| compound | space group | case | method | remark | result |
|---|---|---|---|---|---|
| ordered Sn0.5Ge1.5C | P3m1, no. 156 | - | HSE06 | - | V/N 17 Å³/atom |
| KGaGeSeS3 | P1 | - | HSE06 | - | ΔEf -0.8 eV per atom |
| ordered Ca0.25Sr0.75S | P4/mmm, no. 123 | - | evGW@r²SCAN | - | computed band gap 4.9 eV |
| ordered CaCuSb0.5As0.5 | Imma, no. 74 | - | r²SCAN+SOC | - | electronic density of states near the Fermi level (within about 0.4 eV) 0.094 states/eV per atom; excess enthalpy over a mechanical mixture of P4/nmm CaCuAs and P4/nmm CaCuSb 12.37 meV atom⁻¹ |
| BaNiZnCl6 | P312 | - | HSE06 | without LO-TO splitting | highest-frequency Γ mode without LO–TO splitting 268 cm-1 |
| CaOs2As2 | I4/mmm, no. 139 | - | r2SCAN | - | ρph(300 K) in the ab plane 49.99 micro-ohm cm; c-axis ρe-ph at room temperature 28.97 micro-ohm cm; electron-phonon coupling constant λ 0.419; electron mean free path at room temperature 5.947 nm |
| Cu2AgAl3O6 | C2/m, no. 12 | - | HSE06 | - | computed band gap 3.2 eV |
| Cu3AsSe4 | I-42m, no. 121 | applied [110]–[001] shear of +4.5% | PBEsol | without LO-TO splitting | highest-frequency Γ mode without LO–TO splitting 228 cm-1 |
| Al2NP | R3m, no. 160 | P = 10 GPa | PBEsol | without LO-TO splitting | highest-frequency Γ mode without LO–TO splitting 691 cm-1 |
| ordered Ti0.5Hf0.5CuGe2 | P4mm, no. 99 | - | PBEsol | - | electrical resistivity at 300 K 27 micro-ohm cm |
| Hf2CN | Pmma | - | r²SCAN+SOC | - | electronic density of states near the Fermi level (within about 0.2 eV) 0.343 states/eV per atom |
| SrZn2P | I-4m2, no. 119 | at the lattice parameters of SrAu2P | PBEsol | - | in-plane ρλ product 17.41 10⁻¹⁶ Ω m²; ρλ product along [001] 26.64 10⁻¹⁶ Ω m² |
| TiNiSi | P4/nmm, no. 129 | - | r2SCAN | - | electronic density of states near the Fermi level (within about 0.2 eV) 0.512 states/eV per atom; isotropically averaged Drude plasma energy 2.367 eV; Drude plasma frequency for light polarized in the basal plane 2.360 eV; c-axis Drude plasma frequency 2.383 eV; bulk resistivity × MFP, directional mean 23.73 10⁻¹⁶ Ω m²; in-plane ρλ product 25.45 10⁻¹⁶ Ω m² |
| BaV2O6 | C2/m, no. 12 | - | PBEsol | - | computed band gap 2.9 eV |
| ordered In0.2Al0.8Sb0.6As0.4 | R3m, no. 160 | at the lattice parameters of GaAl4Sb3As2 | SevenNet-0 (machine-learned potential) | without LO-TO splitting | highest-frequency Γ mode without LO–TO splitting 325 cm-1 |
| TaPd2 | I4/mmm, no. 139 | - | HSE06 | - | ΔEf -0.6 eV per atom |